First-principles data

Task: estimate the DD-PBE0 on HSE06 geometries result for the Be-Al pair (Be(B)–Al(B)) in hexagonal boron nitride (at the measured lattice, charge +1, spin 1, about C1 symmetry, nucleus: N with 1 B at 1.42 Å, 1 Be at 1.58 Å and 1 Al at 1.79 Å, with the most spin).
Answer: isotropic ¹⁴N hfcc 10.6 MHz, ¹⁴N dipolar HFCC A_dip (A∥ = A_iso + 2A_dip) 17.6 MHz, quadrupolar coupling constant CQ for nitrogen-14 5.08 MHz and integrated spin magnetization in the atom's Voronoi volume 0.713 electrons